First-principles data

DFT-r2SCAN run on Sc₆Co₁₆Si₇ (Fm3̄m) finished: magnetic moment = 0.00 μB/atom